Simulation summary

1. Ir5CoAl4 (P4/mmm), biaxially strained by +1% in the (001) plane, cell otherwise fixed: DFT-PBEsol total energy per atom referenced to zero strain 4.347 meV atom⁻¹, ⟨σ∥⟩ (tension positive) 5.317 GPa
2. Mg5Zr3 (I4/mmm), biaxially strained by -4.5% in the (001) plane, cell otherwise fixed: MACE-MPA-0 (machine-learned potential) total energy per atom referenced to zero strain 46.40 meV atom⁻¹, ⟨σ∥⟩ (tension positive) -8.153 GPa
3. stannite Cu2CdSnSe4, +2.25% [100]/[001] shear strain: DFT-PBEsol total energy per atom referenced to zero strain 1.099 meV atom⁻¹, shear stress 0.658 GPa
4. Ag2CuAu9 (C2/m), -0.75% (100) biaxial strain: SevenNet-0 (machine-learned potential) total energy per atom referenced to zero strain 0.384 meV atom⁻¹, ⟨σ∥⟩ (tension positive) -0.449 GPa
5. Ti4Mn3Pd (P4/mmm), +0.8% strain applied along the [110] axis: SevenNet-l3i5 (machine-learned potential) total energy per atom referenced to zero strain 0.394 meV atom⁻¹, σ (uniaxial, tension positive) 1.152 GPa
6. Cu2ZnGa2S5 (Cm), +2.4% biaxial strain in the (010) plane: SevenNet-l3i5 (machine-learned potential) total energy per atom referenced to zero strain 8.596 meV atom⁻¹, ⟨σ∥⟩ (tension positive) 2.912 GPa
7. MgHg4S2Se3 (R3m), biaxially strained by -2.25% in the (0001) plane, cell otherwise fixed: BEEF-vdW total energy per atom referenced to zero strain 9.336 meV atom⁻¹, ⟨σ∥⟩ (tension positive) -2.342 GPa
8. Ru7Pt (Fmm2), -1% strain applied along the [010] axis: PET-MAD-S 1.6 (machine-learned potential) total energy per atom referenced to zero strain 1.900 meV atom⁻¹, σ (uniaxial, tension positive) -4.595 GPa
9. rutile SnO2 (P42/mnm), +0.75% shear strain between [110] and [001]: rigid-ion Morse (force field) total energy per atom referenced to zero strain 0.264 meV atom⁻¹, shear stress 0.941 GPa
10. Al5InP2As4 (P3m1), uniaxially strained by +2% along [1-100], zero transverse strain: GFN1-xTB (tight binding) total energy per atom referenced to zero strain 2.758 meV atom⁻¹, σ (uniaxial, tension positive) 1.956 GPa
11. NaBeAs (P6_3/mmc), biaxially strained by +2% in the (10-10) plane, cell otherwise fixed: DFT (LDA) total energy per atom referenced to zero strain 5.332 meV atom⁻¹, ⟨σ∥⟩ (tension positive) 2.309 GPa
12. Pb3SnS4 (C2/c), -0.5% strain applied along the [001] axis: PET-OMat-S (machine-learned potential) total energy per atom referenced to zero strain 0.102 meV atom⁻¹, σ (uniaxial, tension positive) -0.247 GPa
13. CaPdPO6 (P312), -2.4% (0001) biaxial strain: r²SCAN+rVV10 total energy per atom referenced to zero strain 15.86 meV atom⁻¹, ⟨σ∥⟩ (tension positive) -9.203 GPa
14. Sc3CoIn (P6_3/mmc), -2.4% strain applied along the [1-100] axis: MACE-MPA-0 (machine-learned potential) total energy per atom referenced to zero strain 3.140 meV atom⁻¹, σ (uniaxial, tension positive) -2.066 GPa
15. YLuCl2Br4 (C2), +0.75% biaxial strain in the (001) plane: PET-MAD-S 1.6+D3(BJ) (machine-learned potential) total energy per atom referenced to zero strain 0.441 meV atom⁻¹, ⟨σ∥⟩ (tension positive) 0.282 GPa
16. Pd7Al (I4/mmm), +1.6% (001) biaxial strain: DFT-PBEsol (remark: doubtful) total energy per atom referenced to zero strain 3.501 meV atom⁻¹
17. HfTiGe2O8 (I-4), -1.6% biaxial strain in the (001) plane: rSCAN total energy per atom referenced to zero strain 8.967 meV atom⁻¹, ⟨σ∥⟩ (tension positive) -8.862 GPa
18. Mg3Y2Co2 (Cmmm), +3.6% shear strain between [100] and [010]: PET-OMat-S (machine-learned potential) total energy per atom referenced to zero strain 2.821 meV atom⁻¹, shear stress 1.157 GPa
19. Hf3SSe3Te2 (Cm), -0.75% strain applied along the [010] axis: r²SCAN+rVV10 total energy per atom referenced to zero strain 0.583 meV atom⁻¹, σ (uniaxial, tension positive) -0.795 GPa
20. C5FeO5 (C2/c), +1.2% (100) biaxial strain: r²SCAN+rVV10 total energy per atom referenced to zero strain 0.306 meV atom⁻¹, ⟨σ∥⟩ (tension positive) 0.256 GPa
21. T′-type La3Ni2O6, +2.4% (001) biaxial strain: SevenNet-0 (machine-learned potential) total energy per atom referenced to zero strain 9.809 meV atom⁻¹, ⟨σ∥⟩ (tension positive) 4.658 GPa
22. alpha-Li3N, +2% (0001) biaxial strain: r²SCAN+D4 total energy per atom referenced to zero strain 4.245 meV atom⁻¹, ⟨σ∥⟩ (tension positive) 2.995 GPa
23. Sb4Te3 (R-3m), -1.5% (0001) biaxial strain: r²SCAN+D3(BJ) total energy per atom referenced to zero strain 3.536 meV atom⁻¹, ⟨σ∥⟩ (tension positive) -1.196 GPa
24. MoRuCo (Amm2), biaxially strained by +1% in the (001) plane, cell otherwise fixed: MACE-MPA-0 (machine-learned potential) total energy per atom referenced to zero strain 5.127 meV atom⁻¹, ⟨σ∥⟩ (tension positive) 5.945 GPa
25. ordered HgS0.4Te0.6 (I-4m2), +2.25% [001]/[110] shear strain: DFT-r2SCAN total energy per atom referenced to zero strain 0.582 meV atom⁻¹, shear stress 0.279 GPa
26. Ti3TaCo4Al4 (Pmm2), +1% biaxial strain in the (001) plane, other dimensions held: PET-OMat-S (machine-learned potential) total energy per atom referenced to zero strain 2.584 meV atom⁻¹, ⟨σ∥⟩ (tension positive) 2.930 GPa
27. Li3PO4 (Pnma), +2% (010) biaxial strain: DFT-r2SCAN total energy per atom referenced to zero strain 2.904 meV atom⁻¹, ⟨σ∥⟩ (tension positive) 2.377 GPa
28. Mg6SnSiNF (F-43m), uniaxially strained by -2.4% along [111], zero transverse strain: PET-MAD-S 1.6 (machine-learned potential) total energy per atom referenced to zero strain 4.054 meV atom⁻¹, σ (uniaxial, tension positive) -3.433 GPa
29. Ta5W3 (P4/mmm), -0.8% strain applied along the [001] axis: PET-OMAD-S (machine-learned potential) total energy per atom referenced to zero strain 0.530 meV atom⁻¹, σ (uniaxial, tension positive) -1.238 GPa
30. Zn4InAlO7 (P63/mmc), -2.4% uniaxial strain along [1-100]: MACE-MPA-0 (machine-learned potential) total energy per atom referenced to zero strain 2.989 meV atom⁻¹, σ (uniaxial, tension positive) -3.267 GPa
31. Mo2S2SeTe, two-dimensional (2D) nanosheet, in-plane εxx = εyy = +2.4%: Stillinger-Weber (force field) total energy per atom referenced to zero strain 12.47 meV atom⁻¹, mean in-plane stress (σxx + σyy)/2 (negative in compression) 2.525 N/m
32. AlB2-type CrB2, -1% (0001) biaxial strain: MACE-MPA-0 (machine-learned potential) total energy per atom referenced to zero strain 3.193 meV atom⁻¹, ⟨σ∥⟩ (tension positive) -6.886 GPa